DFT results

- gaseous Nb(NMe2)4⁻, singlet, anion of: tetrakis(dimethylamido)niobium: ωB97X-D3(BJ) (remark: a ground state's spin is unsure; the ion is at best metastable) Nb Hirshfeld charge 0.55 e, net charge on each dimethylamido ligand from Hirshfeld population analysis -0.39 e
- gaseous NbF4⁻, singlet, anion of: niobium tetrafluoride: ωB97X-D3(BJ) Nb Hirshfeld charge 0.41 e, Hirshfeld charge per F atom -0.35 e
- gaseous NbF2Cl2⁻, triplet, anion of: dichlorodifluoroniobium: ωB97X-D3(BJ) (remark: a ground state's spin is unsure) Nb Hirshfeld charge 0.55 e, Hirshfeld charge per F atom -0.37 e, Hirshfeld charge per Cl atom -0.41 e, spin population (Hirshfeld) of the niobium atom 1.65, Hirshfeld spin on each F 0.07, Hirshfeld spin on each Cl 0.10
- gaseous Nb(NMe2)3⁺, doublet, cation of: tris(dimethylamido)niobium: ωB97X-D3(BJ) Nb Hirshfeld charge 0.78 e, net charge on each dimethylamido ligand from Hirshfeld population analysis 0.07 e, spin population (Hirshfeld) of the niobium atom 0.97, Hirshfeld spin population summed over the atoms of each NMe2 ligand 0.01
- gaseous Nb(O)Me⁻, quartet, anion of: methyloxoniobium: ωB97X-D3(BJ) (remark: a ground state's spin is unsure) Nb Hirshfeld charge -0.03 e, O Hirshfeld charge -0.55 e, charge on the methyl ligand from Hirshfeld population analysis -0.42 e, spin population (Hirshfeld) of the niobium atom 2.91, spin population (Hirshfeld) of the oxygen atom -0.01, sum of Hirshfeld atomic spin populations over the methyl ligand 0.10
- gaseous NbMe3⁺, doublet, cation of: trimethylniobium: ωB97X-D3(BJ) Nb Hirshfeld charge 0.98 e, Hirshfeld charge on each CH3 ligand 0.01 e, spin population (Hirshfeld) of the niobium atom 0.95, unpaired spin population on each methyl ligand from Hirshfeld analysis 0.02
- gaseous Nb(NH2)3, name: triamidoniobium: ωB97X-D3(BJ) Nb Hirshfeld charge 0.61 e, q<sub>min</sub> (Hirshfeld, one amido ligand) -0.22 e, maximum Hirshfeld charge among the amido ligands -0.19 e, spin population (Hirshfeld) of the niobium atom 1.84, minimum Hirshfeld fragment spin population ρ<sub>s</sub> among the NH₂ ligands 0.04, highest Hirshfeld spin population ρ<sub>spin</sub> on a single NH₂ ligand 0.09
- gaseous Nb(NEt2)3⁻, quartet, anion of: tris(diethylamido)niobium: ωB97X-D3(BJ) Nb Hirshfeld charge 0.41 e, Hirshfeld charge on each diethylamido ligand -0.47 e, spin population (Hirshfeld) of the niobium atom 2.41, Hirshfeld spin population on each diethylamido ligand 0.20